At the HISS level, a neutral Os-on-Ge antisite (next to 6 Os and 3 Sc) in ScOsGe (space group P-62m) (27-atom cell) shows a density of states within about 0.4 eV of the Fermi level of 0.254 states/eV per atom.

At the r²SCAN+rVV10 level, a neutral Ni-on-As antisite in NiAsS (space group P213) (24-atom cell) shows a density of states within about 0.4 eV of the Fermi level of 0.428 states/eV per atom, a spin polarisation near the Fermi level of -23.73 %, a net spin moment of the cell of 5.691 μB and a largest spin moment on one atom of 1.118 μB.

At the GAM level, Ge2IrPt (space group P21/m) shows a density of states within about 0.4 eV of the Fermi level of 0.208 states/eV per atom.

At the GAM level, the Zn(Cu) defect in Al8CuIr2Pt (space group P422) (1 in 4) shows a density of states within about 0.4 eV of the Fermi level of 0.418 states/eV per atom.

At the HSE level, a neutral Fe vacancy in MgLa2FeO6 (space group R-3) (40-atom cell) shows a density of states within about 0.4 eV of the Fermi level of 0.102 states/eV per atom, a spin polarisation near the Fermi level of -91.63 %, a net spin moment of the cell of 10 μB and a largest spin moment on one atom of 2.771 μB.

At the HSE level, the Zn(Pd) defect (13-fold site) in AlAu2Pd3 (space group Cmmm) (5.56% Zn) shows a density of states within about 0.4 eV of the Fermi level of 0.236 states/eV per atom.

At the HSE level, the Ta(Zr) defect in Al3Pd4Zr (space group R-3m) (1 in 4) shows a density of states within about 0.4 eV of the Fermi level of 0.380 states/eV per atom.

At the r²SCAN level, the As(Mn)× defect in AsMnRh (space group P63mc) (36-atom cell) shows a density of states within about 0.4 eV of the Fermi level of 0.408 states/eV per atom, a spin polarisation near the Fermi level of 8.63 %, a net spin moment of the cell of 40.72 μB and a largest spin moment on one atom of 4.055 μB.

According to MVS, a neutral H interstitial in Ir3PtAl4 (space group P4/mmm) (32-atom cell) has a density of states within about 0.4 eV of the Fermi level of 0.162 states/eV per atom.

At the WC level, Ga substituting for Si (next to 3 Co and 6 Nb) in Nb3Co3GeSi2 (space group P-6) (25% Ga) (remark: doubtful: the average over energy may be far from the value at the Fermi level itself, and can even change the other way) shows a density of states within about 0.4 eV of the Fermi level of 0.842 states/eV per atom and a spin polarisation near the Fermi level of -2.45 %.

At the GGA-PBEsol level, the Al(In)× defect in AlInMg (space group P4/nmm) (54-atom cell) (remark: doubtful) shows a density of states within about 0.4 eV of the Fermi level of 0.479 states/eV per atom.

At the OFR2 level, the Os(Fe) defect in CoFeScSi2 (space group I-4m2) (1 in 5) shows a density of states within about 0.4 eV of the Fermi level of 0.558 states/eV per atom.

According to GGA-PBEsol, the Bi(Sc) defect (11-fold site) in Sc4SeTe (space group P21/m) (1 in 16) has a density of states within about 0.4 eV of the Fermi level of 0.947 states/eV per atom.

At the optB88-vdW level, Hf5N8Sc3 (space group R-3m) shows a density of states within about 0.4 eV of the Fermi level of 0.259 states/eV per atom.

According to GGA-PBEsol, a neutral C vacancy in Ta2CN (space group P-6m2) (36-atom cell) has a density of states within about 0.4 eV of the Fermi level of 0.480 states/eV per atom.

According to r²SCAN, the Zr(Ti) defect in Co3NiTi2 (space group R-3m) (1 in 8) (remark: doubtful: the cells may be in different spin or electronic states, so their differences needn't come from the stated change) has a density of states within about 0.4 eV of the Fermi level of 0.939 states/eV per atom.